{"formula": "orthorhombic Al₃Ru₃W₂", "sg": "Amm2", "xc": "PBEsol+DMFT", "calculated band gap [eV]": 0.00}
{"formula": "rhombohedral In₂BAl₂N₅", "sg": "R3m", "xc": "HSE", "calculated band gap [eV]": 1.91}
{"formula": "rhombohedral TiZrNSe", "sg": "R3m", "xc": "rMS-RPBEl", "volume [Å³/atom]": 14.6}
{"formula": "CaPt3Ga4", "sg": "P4/mmm", "xc": "HSE", "lowest optical phonon at the zone centre (negative if imaginary) [cm⁻¹]": 58.54}
{"formula": "monoclinic ordered Hf₀.₇₅Zr₀.₂₅O₂", "sg": "C2/m", "xc": "HSE", "lattice constant a [Å]": 9.690, "lattice constant b [Å]": 6.459, "lattice constant c [Å]": 4.840, "density [g/cm³]": 8.272, "mean distance to the nearest neighbour [Å]": 2.090, "β of the conventional cell [°]": 90.06}
{"formula": "tetragonal CdAg₂I₄", "sg": "I4̄2m", "case": "biaxially strained by +1.2% in the (100) plane", "xc": "OFR2", "volume [Å³/atom]": 36.5}
{"formula": "rhombohedral InSc₃Cd₂O₈", "sg": "R3̄m", "case": "-3.6% biaxial strain in (0001), no Poisson relaxation", "xc": "r²SCAN", "energy relative to the unstrained cell [meV/atom]": 40.85, "mean in-plane stress, positive in tension [GPa]": -14.76}
{"formula": "hexagonal HgP₂", "sg": "P6₃/mmc", "xc": "r²SCAN", "remark": "doubtful: it relaxed to a cell whose proportions differ from the given one's by over 8%; without LO-TO splitting", "top optical phonon [cm-1]": 536}
{"formula": "trigonal AlGa₇N₄P₄", "sg": "P3m1", "xc": "r²SCAN", "volume [Å³/atom]": 15.4}
{"formula": "ZrTi2CuGa2", "sg": "I4/mmm", "xc": "r²SCAN", "density of states within about 0.4 eV of the Fermi level [states/eV per atom]": 0.754}
{"formula": "Nb4Co", "sg": "Fmmm", "xc": "r²SCAN", "lowest optical phonon at the zone centre (negative if imaginary) [cm⁻¹]": 81.33}
{"formula": "rhombohedral GePTe₃", "sg": "R3̄", "case": "biaxially strained by -3% in the (0001) plane", "xc": "PET-OMAD-S+D3(BJ) (machine-learned potential)", "lowest optical phonon at the zone centre (negative if imaginary) [cm⁻¹]": 24.49}
{"formula": "MgHgZn2S4", "sg": "R3m", "case": "+1.2% biaxial strain in the (0001) plane", "xc": "r²SCAN", "lowest optical phonon at the zone centre (negative if imaginary) [cm⁻¹]": 29.85}
{"formula": "tetragonal ordered PdIn₀.₅Al₀.₅", "sg": "P4/mmm", "xc": "GGA-PBEsol", "energy of formation [eV/atom]": -0.73}
{"formula": "monoclinic PbGe₂Si₅", "sg": "Cm", "xc": "PET-MAD-S 1.6 (machine-learned potential)", "remark": "without LO-TO splitting", "top optical phonon [cm-1]": 494}
{"formula": "trigonal Nb₂Li₂Se₃S", "sg": "P3m1", "xc": "r²SCAN", "volume [Å³/atom]": 17.6}
{"formula": "o-Zr₃N₄", "xc": "r²SCAN", "energy of formation [eV/atom]": -1.81}
{"formula": "tetragonal GdTeSe₂O", "sg": "P4/nmm", "xc": "PET-OMat-S (machine-learned potential)", "lowest optical phonon at the zone centre (negative if imaginary) [cm⁻¹]": 32.80}
{"formula": "MgAgAs", "sg": "P4/nmm", "case": "on the lattice of MgAgSb", "xc": "HSE", "calculated band gap [eV]": 0.00}
{"formula": "rhombohedral ordered In₀.₄Al₀.₆N", "sg": "R3m", "case": "pressure: 20 GPa", "xc": "r²SCAN", "volume [Å³/atom]": 11.3}
{"formula": "orthorhombic Cu₅Au₃", "sg": "Cmmm", "case": "biaxially strained by -1.2% in the (001) plane", "xc": "MACE-MPA-0 (machine-learned potential)", "volume [Å³/atom]": 14.3}
{"formula": "orthorhombic LuAcS₃", "sg": "Cmcm", "xc": "HISS", "mean electron mass [m_e]": 0.46}
{"formula": "rhombohedral Hg₆CdS₇", "sg": "R3m", "xc": "Stillinger-Weber (force field)", "elastic constant C44 [GPa]": 23.60, "Poisson's ratio (Hill average)": 0.328, "longitudinal speed of sound in a polycrystal [km/s]": 3.752, "transverse speed of sound in a polycrystal [km/s]": 1.901, "elastic Debye temperature [K]": 216.7}
{"formula": "cubic PdAg₃", "sg": "Pm3̄m", "xc": "vdW-DF3-opt1", "energy of formation [eV/atom]": -0.06}